Calculated properties

formula  symmetry  functional  magnetic moment [μ_B/atom]
Mg2CrF6  P2/m  r2SCAN+U  0.00